compound & symmetry & case & method & remark & result \\
\hline
monoclinic HfO2 & P21/c & interstitial N, charge 0, spin 1/2, about C1 symmetry, nucleus: O with 3 Hf at 2.04 to 2.11 Å, 3.18 Å from the atom with the most spin & HSE06 & the sign means little, as η is near 1 & ¹⁷O quadrupolar coupling constant C$_{Q}$ 1.05 MHz; asymmetry parameter η 0.99 \\
alpha-quartz SiO2 & P3221 & P on O's site, charge 0, spin 1/2, about C1 symmetry, nucleus: O with 2 Si at 1.62 Å, 2.99 Å from the atom with the most spin & r²SCAN on HSE06 geometries & - & ¹⁷O quadrupolar coupling constant C$_{Q}$ -4.87 MHz; Voronoi atomic spin population ρ 0.023 electrons \\